We ran r2SCAN on MnOSc3 [Pm-3m, cubic] and found that its volume per atom is 17 Å³ per atom. We ran r2SCAN on Ta2WN [C2/m] and found that its volume per atom is 14 Å³ per atom. We ran r²SCAN+U on CuLa3O6 [P2/m, monoclinic] and found that its volume per atom is 15 Å³ per atom. We ran r2SCAN on Al26O43Ti6 [R-3, rhombohedral] and found that its volume per atom is 9 Å³ per atom. When Be2F8Hf [P4/nnc, tetragonal] is calculated with r²SCAN0, the volume per atom is 12 Å³ per atom. We ran r2SCAN on MnO3Zn2 [Pmc2_1, orthorhombic] and found that its volume per atom is 12 Å³ per atom. We ran r2SCAN on YU2C3 [I4/mmm] (no spin) and found that its volume per atom is 15 Å³ per atom. When AlHf2Re [Fm-3m, cubic] is calculated with r2SCAN, the volume per atom is 18 Å³ per atom. We ran r2SCAN on PdO2 [Pnnm] and found that its volume per atom is 10 Å³ per atom. We ran r2SCAN on HfMoB2 [Amm2] and found that its volume per atom is 11 Å³ per atom. When Be2Ni2RuZr [Cmmm, orthorhombic] is calculated with r2SCAN, the volume per atom is 12 Å³ per atom. We ran r2SCAN on aluminium antimonate [I4_1md, tetragonal] and found that its volume per atom is 10 Å³ per atom. When CuScSn [P6_3mc, hexagonal] is calculated with r²SCAN+rVV10, the volume per atom is 19 Å³ per atom. When HfTi3N [Pm-3m] is calculated with r2SCAN, the volume per atom is 15 Å³ per atom. When MnO2Zn [P3m1, trigonal] is calculated with r2SCAN, the volume per atom is 12 Å³ per atom. When CoH6Mn2 [Fm-3m, cubic] is calculated with r2SCAN, the volume per atom is 7 Å³ per atom.